Simulation summary

Q: What does scalar-relativistic Hartree-Fock give for an isolated pair of neutral Zr and Bi atoms (lowest electronic state found, relative to the separate atoms) (remark: not checked against measurements)?
A: The V(r = 0.8 Å) is 764.9 eV, the V(r = 0.9 Å) is 474.8 eV and the V(r = 1 Å) is 305.7 eV.

Q: What does scalar-relativistic r2SCAN give for an isolated neutral F–Fe atom pair (lowest-energy state found, with respect to the isolated atoms) (remark: not checked against measurements)?
A: The V(r = 0.4 Å) is 941.7 eV, the V(r = 0.45 Å) is 652.9 eV, the V(r = 0.5 Å) is 459.0 eV, the V(r = 0.6 Å) is 239.2 eV, the V(r = 0.7 Å) is 134.1 eV and the V(r = 0.8 Å) is 79.55 eV.

Task: estimate the scalar-relativistic ωB97M-V result for an isolated pair of neutral Ni and La atoms (lowest electronic state found, relative to the separate atoms) (remark: not checked against measurements).
Answer: V(r = 0.7 Å) 702.2 eV, V(r = 0.8 Å) 411.1 eV, V(r = 0.9 Å) 239.8 eV, V(r = 1 Å) 140.9 eV, V(r = 1.1 Å) 83.98 eV and V(r = 1.2 Å) 50.34 eV

Q: What does scalar-relativistic LDA give for an isolated neutral Ga–Mo atom pair (lowest-energy state found, with respect to the isolated atoms) (remark: not checked against measurements)?
A: The V(r = 2.2 Å) is -1.530 eV and the V(r = 2.4 Å) is -1.867 eV.

Q: What does scalar-relativistic CCSD(T) give for an isolated neutral Co–Pd atom pair (lowest-energy state found, with respect to the isolated atoms) (remark: not checked against measurements; less sure, as one determinant describes the pair poorly)?
A: The V(r = 1.5 Å) is 10.01 eV and the V(r = 1.6 Å) is 5.366 eV.

Q: What does scalar-relativistic CCSD(T) give for an isolated neutral Zr–La atom pair (lowest-energy state found, with respect to the isolated atoms) (remark: not checked against measurements)?
A: The V(r = 0.35 Å) is 8573.1 eV, the V(r = 0.4 Å) is 5890.8 eV, the V(r = 0.45 Å) is 4233.5 eV, the V(r = 0.5 Å) is 3139.9 eV, the V(r = 0.6 Å) is 1796.7 eV and the V(r = 0.7 Å) is 1042.9 eV.

Task: estimate the scalar-relativistic LDA result for an isolated pair of neutral Ga and Hf atoms (lowest electronic state found, relative to the separate atoms) (remark: not checked against measurements; lacks spin-orbit coupling, which matters here).
Answer: V(r = 1 Å) 163.9 eV, V(r = 1.1 Å) 103.1 eV, V(r = 1.2 Å) 65.42 eV, V(r = 1.3 Å) 41.56 eV, V(r = 1.4 Å) 26.38 eV and V(r = 1.5 Å) 16.60 eV

Task: estimate the scalar-relativistic MP2 result for an isolated pair of neutral Ni and Lu atoms (lowest electronic state found, relative to the separate atoms) (remark: not checked against measurements; less sure, as one determinant describes the pair poorly).
Answer: V(r = 1 Å) 124.7 eV, V(r = 1.1 Å) 73.04 eV and V(r = 1.2 Å) 41.82 eV

Task: estimate the scalar-relativistic Hartree-Fock result for an isolated neutral F–Na atom pair (lowest-energy state found, with respect to the isolated atoms) (remark: not checked against measurements).
Answer: V(r = 0.35 Å) 723.1 eV, V(r = 0.4 Å) 507.3 eV, V(r = 0.45 Å) 362.0 eV, V(r = 0.5 Å) 263.2 eV, V(r = 0.6 Å) 147.3 eV and V(r = 0.7 Å) 89.70 eV

Q: What does scalar-relativistic r2SCAN give for an isolated neutral Y–Ba atom pair (lowest-energy state found, with respect to the isolated atoms) (remark: not checked against measurements)?
A: The V(r = 2.4 Å) is 0.643 eV, the V(r = 2.6 Å) is -0.323 eV and the V(r = 2.8 Å) is -0.766 eV.

Task: estimate the scalar-relativistic r2SCAN result for an isolated neutral Ge–Tc atom pair (lowest-energy state found, with respect to the isolated atoms) (remark: not checked against measurements).
Answer: V(r = 0.3 Å) 8673.0 eV, V(r = 0.35 Å) 5818.5 eV, V(r = 0.4 Å) 4030.2 eV, V(r = 0.45 Å) 2904.7 eV, V(r = 0.5 Å) 2123.5 eV and V(r = 0.6 Å) 1112.5 eV

Task: estimate the scalar-relativistic PBE0 result for an isolated neutral K–Nb atom pair (lowest-energy state found, with respect to the isolated atoms) (remark: not checked against measurements).
Answer: V(r = 0.25 Å) 8362.9 eV, V(r = 0.3 Å) 5518.7 eV, V(r = 0.35 Å) 3848.6 eV, V(r = 0.4 Å) 2672.3 eV, V(r = 0.45 Å) 1904.3 eV and V(r = 0.5 Å) 1402.3 eV

Q: What does scalar-relativistic r2SCAN give for an isolated neutral Ar–Se atom pair (lowest-energy state found, with respect to the isolated atoms) (remark: not checked against measurements)?
A: The V(r = 1.8 Å) is 4.172 eV, the V(r = 2 Å) is 2.204 eV, the V(r = 2.2 Å) is 1.510 eV, the V(r = 2.4 Å) is 1.007 eV, the V(r = 2.6 Å) is 0.493 eV and the V(r = 2.8 Å) is 0.228 eV.

Task: estimate the scalar-relativistic CCSD(T) result for an isolated pair of neutral Mg and Mn atoms (lowest electronic state found, relative to the separate atoms) (remark: not checked against measurements).
Answer: V(r = 1.1 Å) 40.81 eV, V(r = 2.6 Å) 0.534 eV, V(r = 2.8 Å) 0.248 eV and V(r = 3 Å) 0.096 eV

Q: What does scalar-relativistic MP2 give for an isolated neutral N–Ar atom pair (lowest-energy state found, with respect to the isolated atoms) (remark: not checked against measurements)?
A: The V(r = 0.35 Å) is 860.7 eV, the V(r = 0.4 Å) is 620.3 eV, the V(r = 0.45 Å) is 464.1 eV, the V(r = 0.5 Å) is 357.9 eV, the V(r = 0.6 Å) is 220.2 eV and the V(r = 0.7 Å) is 130.0 eV.

Task: estimate the scalar-relativistic ωB97M-V result for an isolated pair of neutral He and N atoms (lowest electronic state found, relative to the separate atoms) (remark: not checked against measurements).
Answer: V(r = 0.25 Å) 264.1 eV, V(r = 0.3 Å) 176.4 eV, V(r = 0.35 Å) 120.1 eV, V(r = 0.4 Å) 83.04 eV, V(r = 0.45 Å) 58.12 eV and V(r = 0.5 Å) 41.17 eV

Task: estimate the scalar-relativistic CCSD(T) result for an isolated neutral Ni–Ba atom pair (lowest-energy state found, with respect to the isolated atoms) (remark: not checked against measurements).
Answer: V(r = 1.6 Å) 6.522 eV, V(r = 1.8 Å) 0.907 eV and V(r = 2 Å) -1.089 eV

Task: estimate the scalar-relativistic Hartree-Fock result for an isolated pair of neutral Al and Au atoms (lowest electronic state found, relative to the separate atoms) (remark: not checked against measurements).
Answer: V(r = 0.25 Å) 9639.2 eV, V(r = 0.3 Å) 6177.6 eV, V(r = 0.35 Å) 4162.0 eV, V(r = 0.4 Å) 2906.7 eV, V(r = 0.45 Å) 2074.0 eV and V(r = 0.5 Å) 1504.8 eV

Q: What does scalar-relativistic PBE0 give for an isolated neutral Ca–Fe atom pair (lowest-energy state found, with respect to the isolated atoms) (remark: not checked against measurements)?
A: The V(r = 1.1 Å) is 37.02 eV, the V(r = 1.2 Å) is 22.88 eV, the V(r = 1.3 Å) is 14.14 eV, the V(r = 1.4 Å) is 8.623 eV, the V(r = 1.5 Å) is 5.264 eV and the V(r = 1.6 Å) is 3.380 eV.

Q: What does scalar-relativistic LDA give for an isolated pair of neutral Fe and Cu atoms (lowest electronic state found, relative to the separate atoms) (remark: not checked against measurements)?
A: The V(r = 2 Å) is -2.147 eV.

Task: estimate the scalar-relativistic CCSD(T) result for an isolated pair of neutral K and W atoms (lowest electronic state found, relative to the separate atoms) (remark: not checked against measurements; lacks spin-orbit coupling, which matters here).
Answer: V(r = 1.6 Å) 12.96 eV, V(r = 1.8 Å) 5.939 eV and V(r = 2 Å) 2.667 eV

Task: estimate the scalar-relativistic MP2 result for an isolated pair of neutral Li and Ti atoms (lowest electronic state found, relative to the separate atoms) (remark: not checked against measurements).
Answer: V(r = 0.3 Å) 688.2 eV, V(r = 0.35 Å) 474.0 eV, V(r = 0.4 Å) 336.6 eV, V(r = 0.45 Å) 246.6 eV, V(r = 0.5 Å) 186.1 eV and V(r = 0.6 Å) 113.9 eV

Task: estimate the scalar-relativistic Hartree-Fock result for an isolated neutral Zn–Se atom pair (lowest-energy state found, with respect to the isolated atoms) (remark: not checked against measurements).
Answer: V(r = 2 Å) 0.549 eV and V(r = 2.2 Å) -0.346 eV

Task: estimate the scalar-relativistic LDA result for an isolated neutral Na–Si atom pair (lowest-energy state found, with respect to the isolated atoms) (remark: not checked against measurements).
Answer: V(r = 2.4 Å) -1.482 eV

Q: What does scalar-relativistic LDA give for an isolated neutral Zr–Sn atom pair (lowest-energy state found, with respect to the isolated atoms) (remark: not checked against measurements)?
A: The V(r = 0.7 Å) is 983.5 eV, the V(r = 0.8 Å) is 583.7 eV, the V(r = 0.9 Å) is 359.0 eV, the V(r = 1 Å) is 230.0 eV, the V(r = 1.1 Å) is 151.7 eV and the V(r = 1.2 Å) is 101.3 eV.

Task: estimate the scalar-relativistic PBE0 result for an isolated neutral Nb–Lu atom pair (lowest-energy state found, with respect to the isolated atoms) (remark: not checked against measurements).
Answer: V(r = 0.8 Å) 578.2 eV, V(r = 0.9 Å) 347.5 eV, V(r = 1 Å) 210.5 eV, V(r = 1.1 Å) 129.5 eV, V(r = 1.2 Å) 80.94 eV and V(r = 1.3 Å) 50.96 eV

Q: What does scalar-relativistic ωB97M-V give for an isolated neutral Ca–Kr atom pair (lowest-energy state found, with respect to the isolated atoms) (remark: not checked against measurements)?
A: The V(r = 3.25 Å) is 0.197 eV, the V(r = 3.5 Å) is 0.106 eV, the V(r = 3.75 Å) is 0.048 eV and the V(r = 4 Å) is 0.014 eV.

Task: estimate the scalar-relativistic r2SCAN result for an isolated neutral He–Co atom pair (lowest-energy state found, with respect to the isolated atoms) (remark: not checked against measurements; r2SCAN's free Co atom has a configuration that isn't the lowest in CCSD(T)).
Answer: V(r = 2.8 Å) 0.041 eV

Q: What does scalar-relativistic MP2 give for an isolated pair of neutral Mg and Ba atoms (lowest electronic state found, relative to the separate atoms) (remark: not checked against measurements)?
A: The V(r = 1.2 Å) is 66.60 eV, the V(r = 1.3 Å) is 48.76 eV, the V(r = 1.4 Å) is 35.67 eV, the V(r = 1.5 Å) is 26.10 eV, the V(r = 1.6 Å) is 19.21 eV and the V(r = 1.8 Å) is 10.83 eV.

Q: What does scalar-relativistic LDA give for an isolated neutral Ti–W atom pair (lowest-energy state found, with respect to the isolated atoms) (remark: not checked against measurements)?
A: The V(r = 0.7 Å) is 632.8 eV, the V(r = 0.8 Å) is 359.5 eV and the V(r = 0.9 Å) is 206.9 eV.

Task: estimate the scalar-relativistic ωB97M-V result for an isolated neutral Ca–In atom pair (lowest-energy state found, with respect to the isolated atoms) (remark: not checked against measurements).
Answer: V(r = 0.6 Å) 1000.1 eV, V(r = 0.7 Å) 581.9 eV, V(r = 0.8 Å) 353.9 eV, V(r = 0.9 Å) 226.9 eV, V(r = 1 Å) 151.4 eV and V(r = 1.1 Å) 103.7 eV

Q: What does scalar-relativistic MP2 give for an isolated neutral C–Cu atom pair (lowest-energy state found, with respect to the isolated atoms) (remark: not checked against measurements)?
A: The V(r = 0.125 Å) is 8463.8 eV, the V(r = 0.15 Å) is 6130.0 eV, the V(r = 0.2 Å) is 3476.3 eV, the V(r = 0.25 Å) is 2138.9 eV, the V(r = 0.3 Å) is 1410.8 eV and the V(r = 0.35 Å) is 982.5 eV.